Simulation summary

With RPBE ΔSCF on r2SCAN+rVV10 geometries, we obtain for a surface Cu atom (bonded to H and 8 Cu; level with the adsorbate-free surface's top heavy atom; one of 6 alike) beside the adsorbed product of the step H2 → H* + H* (H2 dissociates at a bond to H) on pristine Cu(100) (0.99 nm⁻² coverage) (remark: the product may have lower forms) a Cu 2p3/2 BE (vs. E_F, one-point calibration to experiment) of 932.60 eV and a XPS chemical shift of Cu 2p3/2 from the substrate component of -0.21 eV. Calculations on a surface Cu atom (bonded to O, and to Cl of the adsorbate; 0.7 Å below the adsorbate-free surface's top heavy atom) beside reacted SiHCl3 (split into Cl2HSi (on Cu and O) and Cl (on Cu)) on clean Cu2O(111) surface (0.81 nm⁻² coverage) with r2SCAN ΔSCF on r2SCAN+rVV10 geometries (remark: its lab check passed, but had no case like this; another termination may be more stable; the surface is metastable, as it has a lower form; includes a rearrangement of the slab; its calibration, in a metal, may not carry over; other products may be lower; less sure for a transition metal in a compound) yield a Cu 2p3/2 binding energy (referenced to the vacuum level of the adsorbate-free surface, calibrated to one measured line) of 937.71 eV.